Calculated properties

GFN1-xTB (tight binding) run on NbW3S8 in R-3m (remark: doubtful: it includes the strain energy of another functional's geometry) finished: excess enthalpy over a mechanical mixture of R-3m NbS2 and R-3m WS2 = -42.25 meV per atom